Li2VAs2 (space group P-3m1) by r²SCAN (remark: the magnetic order is undecided) => largest atomic moment 1.57 μB, magnetisation 0.18 T, size of the spin polarisation at Fermi level 76 %, lead of parallel spins over the best other order 0.0 meV per magnetic atom
Li2CoCrO4 (space group R-3m) by r²SCAN+U => largest atomic moment 2.39 μB, magnetisation 0.00 T, lead of parallel spins over the best other order -75 meV per magnetic atom